Calculated properties

With r²SCAN+rVV10, we obtain for NdDyTe2 (space group #186) a crystallographic density Dx of 7.73 g/cm³ and a density of states at the Fermi level of 0.386 per eV per atom.
With G0W0 from r²SCAN, we obtain for barium orthothiosilicate (space group #62) a quasi-particle gap from single-shot GW of 4.88 eV.
With HSE06, we obtain for Sc2MoO6 (space group #150) a calculated VBM–CBM gap of 3.68 eV.
With r²SCAN, we obtain for the (105) surface of TiV3C (space group #62) a workfunction of 3.81 eV.
Calculations on Sn15VTe16 (space group #229) with r²SCAN+rVV10 yield a volume per atom of 31.2 Å³/atom.
Calculations on the (100) surface of V6GaSn (space group Pm-3) with RPBE yield a RPBE-calculated nitrogen adsorption energy ΔE_N* of -2.32 eV.
With r²SCAN+rVV10, we obtain for CoAl31Bi16P16 (space group #5) (remark: the magnetic order is undecided) a magnetic moment of 0.03 μB per atom.
Calculations on RbSrCl3 (space group #148) with HSE06 yield a magnetic moment of 0.00 μB per atom.